Calculated properties

* Zr<sub>4</sub>FeCoP<sub>2</sub> (No. 6): r²SCAN d ln M/d ln V 2.35, B 150 GPa
* CrTmB4 (Pbam): r²SCAN resistivity–mean free path product along the worst axis 336 ×10⁻¹⁶ Ω m²